First-principles data

amorphous HfO<sub>2</sub> film on amorphous In<sub>3</sub>GaZn<sub>2</sub>O<sub>8</sub>, In atom (bonded to 6 O at 2.12 to 2.27 Å; 6.6 Å into the amorphous In3GaZn2O8 from the interface) in a stack
functional: HSE06 ΔSCF
remark: atoms' shifts narrowly missed their lab check; one small model of the interface
core-level In 3d binding-energy shift (relative to the mean line inside the amorphous In3GaZn2O8): -0.42 eV

Si-I, Y substitutional, net spin 1 μB at charge 0 and 0 μB at charge -1
functional: DFT-HSE06
remark: such values missed their lab check
relaxation energy (charge 0, from the geometry of charge -1): 0.12 eV
Huang Rhys factor (charge 0, from the geometry of charge -1): 14
effective phonon energy (charge 0, along the 0/-1 configuration coordinate): 8 meV
relaxation energy (charge -1, from the geometry of charge 0): 0.16 eV
Huang Rhys factor (charge -1, from the geometry of charge 0): 15
effective phonon energy (charge -1, along the 0/-1 configuration coordinate): 11 meV

N<sub>2</sub> on an AlN(0001) slab with NH<sub>2</sub> on three out of four top Al atoms and NH<sub>3</sub> on the others, coverage 1.00 per nm², intact
functional: r2SCAN+rVV10
remark: the slab has an unscreened polarization field
net Bader charge on the adsorbate: -0.01 e
vacuum level shift on adsorption: 0.01 eV

the gas-phase dissociative electron attachment e⁻ + Ti(SH) → Ti + SH⁻
functional: CCSD(T)//ωB97X-D3(BJ)
remark: not checked against measurements; a ground state's spin is unsure
thermochemical threshold energy at 0 K: 0.75 eV

neutral Ca atom interacting with a neutral I atom in vacuum, lowest electronic state found, relative to the separate atoms
functional: scalar-relativistic ωB97M-V
remark: not checked against measurements
interaction energy (0.6 Å apart): 1046.4 eV
interaction energy (0.7 Å apart): 626.8 eV
interaction energy (0.8 Å apart): 402.7 eV
interaction energy (0.9 Å apart): 270.9 eV
interaction energy (1 Å apart): 187.3 eV
interaction energy (1.1 Å apart): 130.3 eV

N_O defect in a-In-Ga-Zn-O with a cation ratio of In:Ga:Zn = 1:4:1, at an O site originally bonded to Ga at 1.81 Å, Ga at 1.87 Å, Zn at 1.94 Å
functional: DFT-r2SCAN
remark: a learned potential made the glass; not checked against measurements, and a related check on crystals missed; one site in one model
transition level above valence band (+1/-1): 0.93 eV

lead-doped ZrO<sub>2</sub> in the polar Pca2_1 phase, Pb on 9.38% of cation sites with compensating V_O on 4.69% of O sites, stress-free, one quasi-random Zr29Pb3O61 cell, uniform polarization reversal with oxygen crossing the cation planes, through Pbcm
functional: DFT-PBEsol
remark: not checked against measurements
switching barrier: 107.8 meV per formula unit
energy of the reversed state relative to the start, with the dopants left in place: 0.8 meV per formula unit
spontaneous polarization (half the charge switched along c): 61.8 μC/cm²

La<sub>2</sub>Rh<sub>2</sub>Cd [P4/mbm], r2SCAN structure
functional: DFT-HSE06
mean Fermi velocity: 4.37 ×10⁵ m/s

ZnInGaO4 [R3m], Er on Zn's site, ordered model, charge +1, no free-carrier scattering, 1e20 defects/cm³
functional: PBEsol (partly with r2SCAN force constants) + T-matrix and Boltzmann transport
remark: the same calculation in r2SCAN missed its lab check on dopants that give free carriers; the defect's scattering is probably a little low; the real, disordered material conducts heat much less well
mean phonon-defect scattering rate (0.5 THz): 0.045 ns⁻¹
mean phonon-defect scattering rate (1 THz): 0.95 ns⁻¹
mean phonon-defect scattering rate (1.5 THz): 12 ns⁻¹
mean phonon-defect scattering rate (2 THz): 99 ns⁻¹
mean phonon-defect scattering rate (3 THz): 69 ns⁻¹
mean phonon-defect scattering rate (4 THz): 43 ns⁻¹

amorphous oxide with a metal composition of In:Ga:Zn = 10:1:1, Zn atom (bonded to 4 O; 2.52 Å from the defect) at interstitial H (charge -1; as a hydroxyl; nearest metals Zn at 2.5 Å, In at 2.6 Å, In at 2.6 Å, In at 3.0 Å and In at 3.3 Å)
functional: LAK on r2SCAN geometries
remark: such values missed their lab check; a learned potential made the glass; it may ionize in a larger cell; metals trap two of the electrons, and in HSE06 such forms are almost never as stable as charge +1
quadrupole coupling C_Q of ⁶⁷Zn: 36.1 MHz

a-Si<sub>3</sub>N<sub>4</sub> with an areal density of 4.3 per nm² for NH<sub>2</sub> and 4.3 per nm² for NH, reaction N-H* + MoO2Cl2 → N-MoO2Cl* + HCl at a full inhibitor layer of pinacolborane (bound by HBpin + H* → BC6H12O2* + H2; 1.7 per nm²), 1.16 nm² cell
functional: r2SCAN+rVV10
remark: an unconfirmed saddle; one patch of a glass that a learned potential made; the slab has a lower form
Bader charge of the reacting N atom at the transition state: -2.02 e
Bader charge of the reacting H atom at the transition state: 0.41 e
Bader charge of the reacting Mo atom at the transition state: 2.53 e
Bader charge of the reacting Cl atom at the transition state: -0.46 e

bond-breaking step that turns adsorbed HCHO into adsorbed HCO plus hydrogen adatom on Co/Si-terminated CoSi(100)
functional: rev-vdW-DF2
C-H distance in the transition state (breaking bond): 1.80 Å
magnitude of the transition state's imaginary frequency (rigid slab): 376 cm-1
net Bader charge on the adsorbate in the transition state: -0.81 e
zero-point correction to the forward barrier: -0.10 eV

Ca-Zr co-doped wurtzite AlN with 8.33% Ca and 8.33% Zr on the cation sites, (0001) film at +3% biaxial strain, one quasi-random Al40Ca4Zr4N48 cell
functional: DFT (LDA)
remark: not checked against measurements
longitudinal sound speed along c at open circuit: 8.77 km/s

gaseous AlH2(NCO), name: dihydrido(isocyanato)aluminium
functional: PBE0-D3(BJ)//ωB97X-D3(BJ)
remark: not checked against measurements
vertical ionization energy: 10.46 eV
adiabatic ionization energy: 10.38 eV
vertical electron affinity: 0.38 eV
adiabatic electron affinity: 0.81 eV
anion vertical detachment energy: 1.66 eV

monoclinic β-Ga<sub>2</sub>O<sub>3</sub> (C2/m) with 2.78% of the O atoms replaced by Br (1.6×10²¹ cm⁻³), periodic array of neutral dopants, site beside 3 Ga (1 of them tetrahedral), at the undoped r2SCAN lattice, no spin-orbit coupling
functional: LAK on r2SCAN geometries
remark: not checked against measurements; forms that distort the whole host were lower
band velocity relative to the undoped band's (corrected for the array's band folding, at the Fermi surface): 0.99
spectral weight kept by the unfolded band (at the Fermi surface): 92 %
share of the band on Br (at the Fermi surface): 1.4 %
share of the band on the replaced atom before doping (at the Fermi surface): 1.4 %

0.25 ML O(hcp)/Ru(0001)-(2×2), Br atom (bonded to 3 Ru of the surface; one of 2 alike) of reacted Br2 (split into 2 × Br (on Ru)), coverage 0.99 per nm²
functional: RPBE ΔSCF on r2SCAN+rVV10 geometries
remark: other products may be lower
core-level Br 3d5/2 binding energy (from the Fermi level, calibrated to one measured line): 69.02 eV

wurtzite GaN with Gd on 4.17% of the cation sites, stress-free, one quasi-random Ga46Gd2N48 cell, uniform polarization reversal through the layered hexagonal structure
functional: DFT-PBEsol
remark: the same calculation in r2SCAN+rVV10 missed its lab check; real films switch at far lower fields
intrinsic coercive field from the path's steepest slope (forward): 37.3 MV/cm
intrinsic coercive field from the path's steepest slope (backward): 37.4 MV/cm

di-sec-butylamine adsorbed on hydroxylated α-Al2O3(0001), with 15.3 bridging OH per nm², coverage 0.73 per nm², intact
functional: r2SCAN+rVV10
net Bader charge on the adsorbate: 0.02 e
vacuum level shift on adsorption: -0.12 eV

dissociation of adsorbed CNC(CH3)NC into adsorbed CNC(CH2)NC and H on Co(0001)
functional: RPBE//rev-vdW-DF2
activation barrier from the adsorbed reactant: 2.10 eV

the reaction Al(C2H5)3Br* → Al(C2H5)3* + Br* on Al-terminated Al3Ti(110)
functional: rev-vdW-DF2
remark: a reactant or product has no intact minimum
Al-Br distance in the transition state (breaking bond): 3.27 Å
magnitude of the transition state's imaginary frequency (rigid slab): 43 cm-1
net Bader charge on the adsorbate in the transition state: -0.86 e
zero-point correction to the forward barrier: 0.00 eV

P at the coincidence interface of Mo(110) with Ru(0001), one solute atom per 1.05 nm², matched at 15:16 surface cells, rotated by 24.7°, Ru strained by 3% and 0.9%
functional: DFT-r2SCAN
remark: this method missed its lab check; an idealized interface, with no sites tried inside the Ru
Rice-Wang change in the work of separation per solute atom (negative if embrittling) (solute on the Mo fracture surface): -1.33 eV
change in the work of separation per area (solute on the Mo fracture surface): -0.20 J/m²

gaseous OsF6, name: osmium hexafluoride
functional: ωB97M-V//ωB97X-D3(BJ)
change in the cation's energy on relaxing from the neutral's geometry: -0.29 eV
change in the anion's energy on relaxing from the neutral's geometry: -0.33 eV

gas-phase reaction Se(OiPr)2 + H2O → Se(OH)(OiPr) + iPrOH
functional: ωB97M(2)//PBE0-D3(BJ)
remark: not checked against measurements
reaction enthalpy at 298 K: 19.9 kJ/mol

polar orthorhombic (Pca21) ZrO2 with Dy on 12.5% of the cation sites and compensating vacancies on 3.12% of the O sites, stress-free, one quasi-random Zr28Dy4O62 cell, single domain, axis 1 the long one and 3 along the polarization as counted from fluorite
functional: r2SCAN+rVV10
remark: not checked against measurements; a more distorted form of the stress-free polar phase is lower
elastic constant C11: 339 GPa
elastic constant C22: 363 GPa
elastic constant C33: 374 GPa
elastic constant C23: 133 GPa
elastic constant C13: 120 GPa
elastic constant C12: 145 GPa